We ran HSE06 on intermetallic NiFe in Pm-3m and found that its calculated VBM–CBM gap is 0.0 eV.
When Ca6In2O (calcium indium oxide) in Fm-3m (+2% equibiaxial strain in (110), other strain components zero) is calculated with PBEsol, the calculated VBM–CBM gap is 0.0 eV.
We ran r2SCAN on SnMgGeO5 in C2/c and found that its ρ is 5.160 g/cc, its average nearest-neighbor distance is 1.853 Å, its a-axis lattice constant is 6.506 Å, its lattice constant b is 8.752 Å, its c lattice constant is 7.269 Å and its lattice parameter β (conventional cell) is 113.1 °.
When intermetallic Os4Al in I4/m is calculated with PET-OMat-S (machine-learned potential), the formation enthalpy is 0.0 eV per atom.
We ran MACE-MPA-0 (machine-learned potential) on intermetallic Ru3Co3Ni in I4mm and found that its K0 is 231 GPa.
When CdLi2SiSe2Te2 in Fmm2 is calculated with SG4 (remark: doubtful), the directionally averaged hole effective mass (harmonic mean) is 0.657 m_e.
We ran LDA on Mn2PdAuSb2 in P-4m2 and found that its electronic density of states near the Fermi level (within about 0.2 eV) is 0.358 states/eV per atom, its spin polarization near the Fermi level is -3.14 % and its maximum spin magnetic moment on a single atom is 3.904 μB.
When NbSn in I4/mmm is calculated with PBEsol, the V/N is 22 Å³ per atom.